[r2SCAN+rVV10] clean (111) facet of Ir, MoCl5 adsorbed on a full inhibitor layer of (dimethylamino)trimethylsilane (bound by SiMe3(NMe2) → SiC5H14N* + ½ H2; 1.9 per nm²), less one molecule per cell,, in-plane cell area 1.59 nm²: shortest distance from the molecule's Cl to the surface's Ir = 2.41 Å, shortest distance from the molecule's Mo to the surface's Ir = 2.53 Å, height of the precursor's Mo above the undisturbed layer's top heavy atom = -2.7 Å, net Bader charge of the adsorbed molecule = -0.83 e